Simulation summary

Crystal	Symmetry	System	Method	Density of states within about 0.4 eV of the Fermi level [states/eV per atom]
Zr4V4RuNi3	Amm2, No. 38	neutral interstitial H atom (H_i), 36-atom cell	r2SCAN	0.992
W2Al5	P4/mbm	-	PBEsol	0.439